BaAgGe3 (Fmm2) | PBEsol | density of states within about 0.4 eV of the Fermi level: 0.279 states/eV per atom | highest zone-centre vibration of the computed cell: 204.7 cm⁻¹
molybdenum(IV) sulfide (R$\bar{3}$m, No. 166) | rev-vdW-DF2 | density of states within about 0.4 eV of the Fermi level: 0.484 states/eV per atom
HfNbMoN3 (P312) | PBEsol+SOC | density of states within about 0.4 eV of the Fermi level: 0.249 states/eV per atom
MoV4 (P-1) | AM05 | density of states within about 0.4 eV of the Fermi level: 1.341 states/eV per atom
Ir$_6$Zn$_3$ZrAl$_2$ (Immm, No. 71), +1.5% biaxial strain in the (100) plane | optB88-vdW | density of states within about 0.4 eV of the Fermi level: 0.248 states/eV per atom
Ni$_2$PtAg$_3$Bi$_6$ (R$\bar{3}$, No. 148), -1% biaxial strain in the (0001) plane | AM05 | density of states within about 0.4 eV of the Fermi level: 0.397 states/eV per atom
Nb$_4$CN$_3$ (Fmm2, No. 42) | OFR2 | density of states within about 0.4 eV of the Fermi level: 0.371 states/eV per atom | energy of mixing from NbN and NbC in the P-6m2 structure: -28.12 meV/atom
Ta2W2Se6TeS (Cm) | rVV10 | density of states within about 0.4 eV of the Fermi level: 0.504 states/eV per atom | highest zone-centre vibration of the computed cell: 337.7 cm⁻¹